Simulation summary

When the SnAu₈ (100) surface [I4/mmm, #139] (film 8.8 angstroms in thickness) is calculated with TASK, the electronic density of states near the Fermi level (within about 0.2 eV) is 0.274 states/eV per atom. When the Al₅Ga (10-10) surface [P-3m1, #164] (film 7.4 angstroms in thickness) is calculated with DFT (PBEsol), the electronic density of states near the Fermi level (within about 0.2 eV) is 0.436 states/eV per atom. We ran DFT (PBEsol) on In₂AgNi [Imm2, #44] and found that its V/N is 18 Å^3/atom. We ran PET-OMat-S (machine-learned potential) on a platinum atom occupying a palladium lattice site in PdNbSi [Pnma, #62] (substituted fraction x = 1/8) and found that its substitution energy E_sub is -0.4 eV. When a neutral nickel vacancy defect (13-fold site) in Ni₅Si₂ [Cccm, #66] (28-site supercell) is calculated with r2SCAN meta-GGA, the electronic density of states near the Fermi level (within about 0.4 eV) is 0.560 states/eV per atom. We ran PET-OMAD-S (machine-learned potential) on ordered Ti₂ZnAl₁.₅Ga₁.₅ [Cm, #8] and found that its polycrystalline shear wave velocity is 3.592 km s⁻¹ and its elastic Debye temperature θD is 479.1 K. When the CuAg₂Co₂ (001) surface [C2/m, #12] (film 11.0 angstroms in thickness) is calculated with r2SCAN meta-GGA, the surface energy σ is 1.3 J/m2. We ran DFT (PBEsol) on a tungsten atom occupying a molybdenum lattice site in MoSnO₄ [I4₁md, #109] (substituted fraction x = 1/4) (remark: not the ground state) and found that its substitution energy E_sub is -0.1 eV. When a tin atom occupying a titanium lattice site in D022 Al₃Ti [I4/mmm, #139] (substituted fraction x = 1/9) is calculated with r2SCAN meta-GGA, the electronic density of states near the Fermi level (within about 0.4 eV) is 0.396 states/eV per atom. When a slab model of the (110) surface of CrCs₂F₆ (thickness t ≈ 13 Å) is calculated with r2SCAN meta-GGA, the ionization potential (IP) is 6.6 eV. We ran HSE06 hybrid DFT on a neutral Pt vacancy (next to 6 Te) in Pt5Se6Te4 [P-1] (30-atom cell, from the pure elements) (remark: doubtful: it includes the strain energy of another functional's geometry) and found that its E_form is 3.0 eV. We ran DFT (PBEsol) on H substituting for O (site 3 of 4) in CaAl2O4 [P21/m] (1 in 16) and found that its substitution energy E_sub is 7.3 eV. When the TiLiSi₂O₆ (110) surface [C2/c, #15] (film 12.6 angstroms in thickness) is calculated with r2SCAN meta-GGA, the electron affinity (EA) is 3.7 eV. When La2IrIn8 [P4/mmm] is calculated with SOGGA, the electronic density of states near the Fermi level (within about 0.4 eV) is 0.413 states/eV per atom. We ran HSE06 hybrid DFT on the AuScBa (100) surface [P4/nmm, #129] (film 12.0 angstroms in thickness) and found that its vacuum work function is 2.5 eV. We ran SevenNet-0 (machine-learned potential) on the ordered Mg₂PtIn₀.₅Al₀.₅ (11-20) surface [P-6m2, #187] (film 11.2 angstroms in thickness) and found that its surface energy σ is 0.8 J/m2. When a selenium atom occupying a bromine lattice site in TaCs₂BrI₅ [I4mm, #107] (substituted fraction x = 1/4) is calculated with DFT-LDA, the electronic density of states near the Fermi level (within about 0.4 eV) is 0.648 states/eV per atom. When the (100) surface of YCuO3 [Pnma] (9.3 Å film) is calculated with HSE12, the ionization potential (IP) is 7.1 eV. When neutral interstitial carbon in Nb₁₀Si₆C [P-31m, #162] (34-site supercell) is calculated with HSE06 hybrid DFT, the electronic density of states near the Fermi level (within about 0.4 eV) is 0.394 states/eV per atom. When a neutral niobium vacancy defect in SnNbTi₂ [P4/mmm, #123] (32-atom simulation cell, with respect to the elemental phases) is calculated with PET-OMAD-S (machine-learned potential), the E_form is 1.5 eV. When an aluminum atom occupying a vanadium lattice site in α-VSr₂O₄ (substituted fraction x = 1/5) is calculated with r2SCAN meta-GGA, the spin polarization around the Fermi energy is 93.57 %, the M_tot per cell is 3 μ_B and the largest single-site spin moment (m_max) is 0.648 μ_B. We ran r2SCAN meta-GGA on the (100) surface of Be2Zn3SSe4 [I-4m2] (3.8 Å film) and found that its ionization potential (IP) is 5.8 eV. When a slab model of the (001) surface of ordered Cd₀.₅Hg₀.₅Te (film thickness ~12 Å, plane indexed on the ordered lattice, Se replacing the outermost Te atoms) is calculated with WC, the electron affinity (EA) is 4.1 eV. When the GaPdRhBa₂ (100) surface [P4/nmm, #129] (film 8.9 angstroms in thickness) is calculated with r2SCAN meta-GGA, the mean nearest-neighbour (NN) spacing is 2.768 Å, the extent of the slab's atomic coordinates along the surface normal is 7.027 Å and the shortest interatomic distance is 2.400 Å.